Simulation summary

Crystal	Case	Method	Remark	Core-level F 1s binding energy (from the vacuum level of the adsorbate-free surface, calibrated to one measured line) [eV]
fluorinated monoclinic HfO2(-111) surface (18.3 F/nm²)	surface F atom (bonded to 2 Hf; 0.3 Å below the adsorbate-free surface's top heavy atom; one of 2 alike) beside intact adsorbed SiMe3(OMe), adsorbed at an areal density of 0.76/nm²	r²SCAN ΔSCF on r²SCAN+rVV10 geometries	its lab check passed, but had no case like this; the surface is metastable, as it has a lower form; a bond of the surface opens	692.41
bare AlN(10-10)	F atom (bonded to C; F-C 1.30 Å; one of 2 alike) of intact adsorbed hexafluorobutadiene, coverage 1.08 per nm²	PBEsol ΔSCF on r²SCAN+rVV10 geometries	its lab check passed, but had no case like this; at best metastable, as a reacted form is lower	693.50